Compound & Space group & Case & Functional & Remark & Result & lab value \\
\hline
FeCo$_2$B & Pnma & (1 2 2) slab & r2SCAN meta-GGA & - & work function Φ 4.68 eV & - \\
HfTaSe$_4$ & C2/m & - & r²SCAN+rVV10 & - & exfoliation energy (E$_{exf}$) 21.1 meV/Å²; exfoliation energy per unit area without the van der Waals term 4.41 meV/Å² & - \\
Mo$_3$Mn$_3$B$_4$ & Amm2 & - & r2SCAN meta-GGA & - & V/N 10.3 Å³/atom & - \\
A15 Mo$_3$Ir & - & - & DFT (PBEsol) & - & net magnetic moment μ 0.00 μ_B/atom & - \\
Y16W7ReO48 & P1 & - & r2SCAN meta-GGA & the magnetic order is undecided & net magnetic moment μ 0.01 μ_B/atom & - \\
YGaN$_2$ & Pmc2$_1$ & - & HSE06 hybrid DFT & - & calculated band gap E$_g$ 2.35 eV & - \\
Y$_3$GaSi$_3$ & Imm2 & - & r2SCAN meta-GGA & - & calculated band gap E$_g$ 0.00 eV & - \\
CoAl2O4 & Fd-3m & - & r²SCAN+U & - & largest atomic magnetic moment 2.50 μB; μ_0M_s 0.00 T; energy gain of the FM state over the most stable alternative spin configuration -11 meV per magnetic atom & ordered moment 1.9 μB (spinel, for Co, collinear, along [001]) \\
Zn$_3$(AsO$_4$)$_2$ & P2$_1$/c & - & an optimally tuned hybrid (PBE-based) & - & short-range HFX fraction α$_{SR}$ (tuned) 29.4 %; spread of the Wannier function used for tuning 0.93 Å² & - \\
CaPtF$_6$ & R$\bar{3}$ & gap: HSE06, wavelength: 589, thickness: 500 & r²SCAN with independent particles and HSE06's gap, where absorption reaches 1 per μm & - & photon energy at which the absorption coefficient reaches 1 μm⁻¹ 5.04 eV & - \\
Ba$_3$MnNb$_2$O$_9$ & P$\bar{3}$m1 & - & r²SCAN+U & - & shear modulus 77 GPa; Young's modulus 197 GPa & - \\
Ca2Ga3 & Fdd2 & interstitial P & r2SCAN meta-GGA & - & change in cell volume induced by one extra phosphorus atom 27.3 Å³; M$_{tot}$(host cell + one P atom) − M$_{tot}$(host cell) 0.00 μB & - \\
Bi$_2$O$_2$Te & I4/mmm & - & QSGW & - & calculated band gap E$_g$ 0.51 eV & - \\
GaAl$_2$P$_3$ & Cc & - & r2SCAN meta-GGA & - & ε$_{static}$ (point-charge screening) 10.1 & - \\
La5AlTe4 & I4/m & - & r²SCAN+rVV10 & - & formation energy from the elements -1.55 eV/atom & - \\
Hf16C5N3 & R-3m & - & r2SCAN meta-GGA & - & largest atomic magnetic moment 0.02 μB; μ_0M_s 0.03 T; absolute spin polarisation at the Fermi level 25 % & - \\